With B3LYP-D4/C-PCM with 12 explicit outer waters, we obtain for Ni(C₂H₈N₂)₃²⁺ (aq) (octahedral, triplet, ligand bound by 6 amine N; ligand, in any protonation state: ethylenediamine) a mean coordination bond length ⟨Ni–N(amine)⟩ of 2.147 Å, a nHB donated to outer-shell waters of 3 and a count of accepted hydrogen bonds from outer-sphere water of 0.00.